Simulation summary

Formula; System; Method; Remark; Result
the reaction cyclo[CCHCHCHCHCH]* → cyclo[CCCHCHCHCH]* + H* on Ir(100); -; RPBE//rev-vdW-DF2; -; activation energy (Ea) relative to the adsorbed reactant state 0.25 eV
the reaction Al(C2H5)2(EtCp)* → Al(C2H5)2* + (EtCp)* on Al-terminated NiAl(100); -; rev-vdW-DF2; "this method missed its lab check; an adsorbate's ring lies on the surface, and has nearly left its metal"; activation energy (Ea) relative to the adsorbed reactant state 0.62 eV
SiHBr3(ads) → SiBr3(ads) + H(ads) on clean Si-terminated ZrSi2(021), axes c < a < b; -; r2SCAN+rVV10//rev-vdW-DF2; the same calculation in rev-vdW-DF2 missed its lab check; "activation energy (Ea) relative to the adsorbed reactant state 0.14 eV; ETS − E(gas-phase reactant) -0.35 eV"
reaction Ru(CH2CHCH2)2(cod)* → Ru(CH2CHCH2)(CH2CCH2)(cod)* + H* on Ru(0001) precovered with 7.5 NH per nm²; 1.59 nm² cell, cod: 1,5-cyclooctadiene; RPBE//rev-vdW-DF2; "the layer has a lower arrangement that the search missed; the reactant is unbound in this method, so this means little"; activation energy (Ea) relative to the adsorbed reactant state 1.68 eV
formation of OOH* and H* from H2O2* on the Rh(111) slab with EtCp preadsorbed at a surface density of 1.9 nm⁻²; slab area 1.57 × 10⁻¹⁴ cm² per cell; optB88-vdW//rev-vdW-DF2; "the same calculation in rev-vdW-DF2 missed its lab check on clean surfaces' barriers; a reactant or product has no intact minimum"; activation energy (Ea) relative to the adsorbed reactant state 0.52 eV
reaction Ti(HN(CH3)2)(N(CH3)2)2CpN* → Ti(N(CH3)2)2CpN* + HN(CH3)2* on N/Ti-terminated TiN(100); -; RPBE//rev-vdW-DF2; only an estimate, as no saddle converged; activation energy (Ea) relative to the adsorbed reactant state 0.19 eV
dissociation of adsorbed Si3H8 into adsorbed SiH3SiH2 and SiH3 on the Si-terminated NbSi2(10-12) surface precovered with 13.7 silicon atoms per nm²; slab area 1.53 × 10⁻¹⁴ cm² per cell; RPBE//rev-vdW-DF2; "the layer has a lower arrangement that the search missed; the reactant is unbound in this method, so this means little"; activation energy (Ea) relative to the adsorbed reactant state 1.10 eV
H atom transfer from adsorbed CH3CCH3 to the Al-terminated Ni2Al3(10-11) surface, leaving CH3CCH2*; -; r2SCAN+rVV10//rev-vdW-DF2; the same calculation in rev-vdW-DF2 missed its lab check; activation energy (Ea) relative to the adsorbed reactant state 1.10 eV
MoCl5* → MoCl4* + Cl* on H-precovered, Si-terminated Mo3Si(110) (14.8 H/nm²); slab area 1.35 × 10⁻¹⁴ cm² per cell; optB88-vdW//rev-vdW-DF2; "the same calculation in rev-vdW-DF2 missed its lab check on clean surfaces' barriers; the layer rearranges into a higher form than its reference, and a lower one may exist; a lower path, on which other bonds change too, may exist"; "activation energy (Ea) relative to the adsorbed reactant state 0.38 eV; transition-state destabilisation relative to the clean surface, both energies referenced to the gas (positive = less stable) 0.84 eV"
loss of one H atom from adsorbed CHCHCHCHCH to the Al/Ru-terminated RuAl(110) surface, leaving CHCHCHCHC* and H*; -; r2SCAN+rVV10//rev-vdW-DF2; "the same calculation in rev-vdW-DF2 missed its lab check; the slab's lower magnetic state isn't used"; activation energy (Ea) relative to the adsorbed reactant state 0.21 eV
H2(ads) → 2 H(ads) on Al/Sc-terminated Al3Sc(111), CH3 precoverage 8.6 nm⁻²; slab area 1.16 × 10⁻¹⁴ cm² per cell; r2SCAN+rVV10//rev-vdW-DF2; the same calculation in rev-vdW-DF2 missed its lab check on clean surfaces' barriers; "activation energy (Ea) relative to the adsorbed reactant state 0.57 eV; reverse activation barrier from the separately adsorbed products 1.12 eV; ETS − E(gas-phase reactant) 0.51 eV"
elementary step CH3CH2I* → C2H5* + I* over Mo(110) in the presence of 1.7 adsorbed PhEt molecules per nm²; 1.75 nm² cell, PhEt: ethylbenzene; RPBE//rev-vdW-DF2; "a structure isn't fully relaxed; the search may have missed a lower arrangement of the layer"; "activation energy (Ea) relative to the adsorbed reactant state 0.49 eV; reverse activation barrier from the separately adsorbed products 2.14 eV"
the reaction Ni(CH2CHCH2)(Cp)* → Ni(Cp)* + CH2CHCH2* on Si-terminated NiSi2(111) precovered with 7.8 Cl per nm²; 1.15 nm² cell; RPBE//rev-vdW-DF2; "the surface itself rearranges; the layer rearranges into a higher form than its reference, and a lower one may exist"; "activation energy (Ea) relative to the adsorbed reactant state 2.79 eV; ETS − E(gas-phase reactant) 2.77 eV"
reaction Ni(CH2CHCH2)(Cp)* → Ni(CH2CHCH2)* + (Cp)* on Ni/Si-terminated NiSi(111) precovered with 1.9 (Cp) per nm²; slab area 1.54 × 10⁻¹⁴ cm² per cell; r2SCAN+rVV10//rev-vdW-DF2; "the same calculation in rev-vdW-DF2 missed its lab check on clean surfaces' barriers; a lower path may have been missed"; "activation energy (Ea) relative to the adsorbed reactant state 0.91 eV; ETS − E(gas-phase reactant) -1.27 eV"
SiH3CH3(ads) → SiH2CH3(ads) + H(ads) on Si-terminated CoSi2(111), iPr-dad-precovered at 0.7 nm⁻²; 1.49 nm² cell, iPr-dad: 1,4-diisopropyl-1,4-diazabutadiene; r2SCAN+rVV10//rev-vdW-DF2; "the same calculation in rev-vdW-DF2 missed its lab check on clean surfaces' barriers; DFT didn't follow the whole path; an earlier saddle may be higher; the top lies below the separated reactants or products"; "activation energy (Ea) relative to the adsorbed reactant state -0.20 eV; reverse activation barrier from the separately adsorbed products 1.04 eV"
reaction Al(Me-amd)(C2H5)* → Al(Me-amd)* + C2H5* on Al/Cu-terminated η2-CuAl(001) (axes b < c < a); Me-amd: N,N'-dimethylacetamidinate; rev-vdW-DF2; "this method missed its lab check; a much lower path may exist"; activation energy (Ea) relative to the adsorbed reactant state 1.65 eV